Calculated properties

We ran r2SCAN meta-GGA on SrPdIn4 (space group P21/m) and found that its calculated band gap is 0.00 eV.

We ran TM on the (11-20) facet of rhombohedral SrCaPtAl (space group R3m) (slab thickness = 8.6 Å) and found that its calculated band gap is 0.00 eV.

When the (10-10) surface of RbVBr3 (space group P63/mmc) (19.0 Å film) is calculated with HSE06 hybrid DFT, the calculated band gap is 3.27 eV.

When tetragonal LuBiO4 (space group I41/a) is calculated with MVS, the calculated band gap is 1.82 eV.

When the (110) facet of tetragonal Mn2FePtNi2 (space group P4mm) (slab thickness = 3.8 Å) is calculated with GGA-PBEsol, the calculated band gap is 0.00 eV.

When the (010) facet of monoclinic ordered Sn0.2Ge0.8Te (space group Cm) (slab thickness = 6.3 Å) is calculated with HSE06@PBE, the calculated band gap is 0.65 eV.

When tetragonal BaAg4As2 (space group P42/mnm) is calculated with vdW-DF2, the calculated band gap is 0.00 eV.

We ran HSE06 hybrid DFT on Hf2Ti4In3 (space group C2/m) and found that its calculated band gap is 0.00 eV.

When the (100) surface of Sc4IrBi2 (space group I4/mcm) (11.0 Å film) is calculated with HSE12, the calculated band gap is 0.00 eV.

We ran HSE12 on the (11-20) facet of rhombohedral AgCl (space group R3m) (slab thickness = 10.4 Å) and found that its calculated band gap is 3.25 eV. In the lab, bulk AgCl (Fm-3m) shows a band gap of 3.2 eV (indirect).

When the (100) facet of orthorhombic TaNiGe (space group Pnma) (slab thickness = 9.3 Å) is calculated with HSE06 hybrid DFT, the calculated band gap is 0.00 eV.

When the (11-20) surface of CsHgBiF6 (space group P312) (12.5 Å film) is calculated with HSE12+SOC, the calculated band gap is 5.45 eV.

When the (10-10) facet of hexagonal Hf3Au2CuAl3 (space group P-62m) (slab thickness = 11.6 Å) is calculated with HSE06 hybrid DFT, the calculated band gap is 0.00 eV.

When TaMo3ReS10 (space group Cm) is calculated with HSE12s, the calculated band gap is 0.46 eV.

When monoclinic MgZnSiO4 (space group P2/m) is calculated with HSE06 hybrid DFT, the calculated band gap is 5.43 eV.

When the (001) surface of Sc2NO (space group C2/c) (8.9 Å film) is calculated with r2SCAN meta-GGA, the calculated band gap is 0.00 eV.